DFT results

[PBEsol (partly with r2SCAN force constants) + T-matrix and Boltzmann transport] 4H-SiC, carbon monovacancy (V_C), polytype 4H, cubic (k) C site, charge state +2, N_def = 1E20 cm^-3, direction-averaged, carrier scattering of phonons omitted (remark: the same calculation in r2SCAN missed its lab check on dopants that give free carriers; the defect's scattering is probably a little low; from a small supercell, whose images affect the defect strongly; a lower structure may have been missed; this charge state may not be the stable one): κph at T = 200 K = 285 W m⁻¹ K⁻¹, κph at T = 400 K = 125 W m⁻¹ K⁻¹, κph at T = 600 K = 85.9 W m⁻¹ K⁻¹
[PBEsol (partly with r2SCAN force constants) + T-matrix and Boltzmann transport] α-Al2O3 (R-3c), Ga on Al's site, charge -2, Ga relaxed off the site, no free-carrier scattering, 1e20 defects/cm³, averaged over directions (remark: the same calculation in r2SCAN missed its lab check on dopants that give free carriers; the defect's scattering is probably a little low; may not be converged in the phonon mesh): κph at T = 200 K = 39.4 W m⁻¹ K⁻¹, κph at T = 400 K = 19.0 W m⁻¹ K⁻¹, κph at T = 600 K = 13.2 W m⁻¹ K⁻¹
[HSE06 (partly with r2SCAN force constants) + T-matrix and Boltzmann transport] zincblende GeSi (F-43m, #216), P_i defect, ordered cell, defect charge +1, defect density 1e20 cm⁻³, scattering by free carriers not included (remark: the same calculation in r2SCAN missed its lab check on dopants that give free carriers; from a small supercell, whose images affect the defect strongly; the real, disordered material conducts heat much less well; rough, as an atom is too loosely held to be harmonic): κph at T = 200 K = 83.4 W m⁻¹ K⁻¹, κph at T = 400 K = 48.2 W m⁻¹ K⁻¹, κph at T = 600 K = 35.6 W m⁻¹ K⁻¹
[HSE06 (partly with r2SCAN force constants) + T-matrix and Boltzmann transport] ZnInGaO4 (R3m), Er on In's site, ordered model, neutral, 1e20 defects/cm³, averaged over directions (remark: the same calculation in r2SCAN missed its lab check; the real, disordered material conducts heat much less well): κph at T = 200 K = 37.7 W m⁻¹ K⁻¹, κph at T = 400 K = 16.2 W m⁻¹ K⁻¹, κph at T = 600 K = 10.4 W m⁻¹ K⁻¹
[HSE06 (partly with r2SCAN force constants) + T-matrix and Boltzmann transport] diamond (C), Zn_i defect, net charge -1, 1 unpaired e⁻, 1E20 defects/cc, free-carrier scattering omitted (remark: the same calculation in r2SCAN missed its lab check on dopants that give free carriers; leaves out scattering by the defect's spin or reorientation; from a small supercell, whose images affect the defect strongly): κph at T = 200 K = 859 W m⁻¹ K⁻¹, κph at T = 400 K = 420 W m⁻¹ K⁻¹, κph at T = 600 K = 372 W m⁻¹ K⁻¹
[HSE06 (partly with r2SCAN force constants) + T-matrix and Boltzmann transport] hexagonal GaN, Mo_Ga defect, q = +1, S = 2/2, n_def = 1×10²⁰ cm⁻³, without phonon–carrier scattering, orientational average (remark: the same calculation in r2SCAN missed its lab check on dopants that give free carriers; the defect's scattering is probably a little low; leaves out scattering by the defect's spin or reorientation; from a small supercell, whose images affect the defect strongly): κph at T = 200 K = 214 W m⁻¹ K⁻¹, κph at T = 400 K = 111 W m⁻¹ K⁻¹, κph at T = 600 K = 76.7 W m⁻¹ K⁻¹
[PBEsol (partly with r2SCAN force constants) + T-matrix and Boltzmann transport] zincblende InP, Sb_In defect, +2 charge state, 1 × 10²⁰ defects per cm³, excluding phonon scattering by free carriers (remark: the same calculation in r2SCAN missed its lab check on dopants that give free carriers; the defect's scattering is probably a little low): κph at T = 200 K = 50.4 W m⁻¹ K⁻¹, κph at T = 400 K = 24.3 W m⁻¹ K⁻¹, κph at T = 600 K = 15.0 W m⁻¹ K⁻¹
[r2SCAN + T-matrix and Boltzmann transport] AlN, Bi substitutional on Al, defect charge +2, conc. 1E20 cm-3, w/o free-carrier scattering, directional avg. (remark: this method missed its lab check on dopants that give free carriers; the defect's scattering is probably a little low): κph at T = 200 K = 129 W m⁻¹ K⁻¹, κph at T = 400 K = 88.7 W m⁻¹ K⁻¹, κph at T = 600 K = 66.9 W m⁻¹ K⁻¹
[r2SCAN + T-matrix and Boltzmann transport] beta-Si3N4 (P63/m), S on N's site, 2c (on the threefold axis) N site, charge +1, no free-carrier scattering, 1e20 defects/cm³, averaged over directions (remark: this method missed its lab check on dopants that give free carriers; the defect's scattering is probably a little low; this method makes the pure crystal's conductivity far too high): κph at T = 200 K = 193 W m⁻¹ K⁻¹, κph at T = 400 K = 92.1 W m⁻¹ K⁻¹, κph at T = 600 K = 61.4 W m⁻¹ K⁻¹
[PBEsol (partly with r2SCAN force constants) + T-matrix and Boltzmann transport] zinc-blende GaAs (F-43m), Sc on Ga's site, neutral, 1e20 defects/cm³ (remark: the same calculation in r2SCAN missed its lab check; from a small supercell, whose images affect the defect strongly): κph at T = 200 K = 29.0 W m⁻¹ K⁻¹, κph at T = 400 K = 16.1 W m⁻¹ K⁻¹, κph at T = 600 K = 11.1 W m⁻¹ K⁻¹
[PBEsol (partly with r2SCAN force constants) + T-matrix and Boltzmann transport] monoclinic Ga2O3, B_Ga defect, B shifted from the tet. Ga position on relaxation, uncharged, defect conc. 1E20 cm-3, directional avg. (remark: the same calculation in r2SCAN missed its lab check): κph at T = 200 K = 22.1 W m⁻¹ K⁻¹, κph at T = 400 K = 10.8 W m⁻¹ K⁻¹, κph at T = 600 K = 7.25 W m⁻¹ K⁻¹
[HSE06 (partly with r2SCAN force constants) + T-matrix and Boltzmann transport] diamond cubic Si (Fd-3m), interstitial C, charge +1, 1 unpaired electron, no free-carrier scattering, 1e20 defects/cm³ (remark: the same calculation in r2SCAN missed its lab check on dopants that give free carriers; leaves out scattering by the defect's spin or reorientation; from a small supercell, whose images affect the defect strongly): κph at T = 200 K = 116 W m⁻¹ K⁻¹, κph at T = 400 K = 63.6 W m⁻¹ K⁻¹, κph at T = 600 K = 45.1 W m⁻¹ K⁻¹
[PBEsol (partly with r2SCAN force constants) + T-matrix and Boltzmann transport] B3 AlSb, C_Al defect, +1 charge state, 1 × 10²⁰ defects per cm³, excluding phonon scattering by free carriers (remark: the same calculation in r2SCAN missed its lab check on dopants that give free carriers; the defect's scattering is probably a little low): κph at T = 200 K = 37.4 W m⁻¹ K⁻¹, κph at T = 400 K = 19.2 W m⁻¹ K⁻¹, κph at T = 600 K = 12.8 W m⁻¹ K⁻¹
[HSE06 (partly with r2SCAN force constants) + T-matrix and Boltzmann transport] c-In2O3, C_O defect, charge state +4, off-site C (interstitial–vacancy-like), free-carrier scattering neglected, defect concentration 1×10²⁰ cm⁻³ (remark: the same calculation in r2SCAN missed its lab check on dopants that give free carriers; the defect's scattering is probably a little low; the change in the bonds probably reaches beyond the atoms calculated; rough, as an atom is too loosely held to be harmonic): κph at T = 200 K = 12.3 W m⁻¹ K⁻¹, κph at T = 400 K = 6.87 W m⁻¹ K⁻¹, κph at T = 600 K = 5.06 W m⁻¹ K⁻¹
[r2SCAN + T-matrix and Boltzmann transport] cubic BN, Ga_B defect, uncharged defects, concentration 1×10^20 cm^-3 (remark: this method missed its lab check): κph at T = 200 K = 513 W m⁻¹ K⁻¹, κph at T = 400 K = 309 W m⁻¹ K⁻¹, κph at T = 600 K = 262 W m⁻¹ K⁻¹
[HSE06 (partly with r2SCAN force constants) + T-matrix and Boltzmann transport] Mg1 O1 (Fm-3m, #225), Ag_Mg defect, -1 charge state, 1 × 10²⁰ defects per cm³, excluding phonon scattering by free carriers (remark: the same calculation in r2SCAN missed its lab check on dopants that give free carriers; the defect's scattering is probably a little low): κph at T = 200 K = 57.1 W m⁻¹ K⁻¹, κph at T = 400 K = 31.2 W m⁻¹ K⁻¹, κph at T = 600 K = 20.7 W m⁻¹ K⁻¹